When CsCuS (Cmcm) is calculated with SCAN, the calculated band gap is 1.87 eV.
When CaSc$_2$Pt$_3$ (P4/mmm) is calculated with AM05, the calculated band gap is 0.00 eV.